1. amorphous In-Ga-Zn oxide (In:Ga:Zn = 5:1:6), O atom (bonded to 1 In, 1 Ga and 2 Zn; 2.85 Å from the defect) at an O vacancy (charge 0; the missing O was bonded to 2 In and 2 Zn; nearest metals In at 1.6 Å, In at 1.9 Å, Zn at 2.3 Å, Zn at 2.7 Å and Zn at 2.9 Å): HSE06 on r²SCAN geometries (remark: such values missed their lab check; a learned potential made the glass) quadrupole coupling C_Q of ¹⁷O -2.05 MHz
2. amorphous oxide of In and Ga in the atomic ratio 1:5, O atom (bonded to 1 In and 2 Ga; 3.23 Å from the defect) at an O vacancy (charge 0; the missing O was bonded to 3 Ga; nearest metals Ga at 1.5 Å, Ga at 1.8 Å, Ga at 2.4 Å, Ga at 2.9 Å and In at 3.6 Å): DFT-r2SCAN (remark: such values missed their lab check; a learned potential made the glass) quadrupole coupling C_Q of ¹⁷O 4.65 MHz, field-gradient asymmetry η 0.64